Calculations on Mn2Ta2O7 [Fd-3m] with PBE (remark: not the ground state) yield a magnetization M of 0.9 μB/atom.
With LDA, we obtain for Mn3PtRu2Sb3 [P3m1] a magnetization M of 1.0 μB/atom.
Calculations on Ni2HfTiO6 [R3] (+1.6% biaxial strain in the (0001) plane, other dimensions held) with r2SCAN yield a magnetization M of 0.4 μB/atom.
With r2SCAN, we obtain for Cu2Bi2Cr2O9 [P21/c] a magnetization M of 0.0 μB/atom.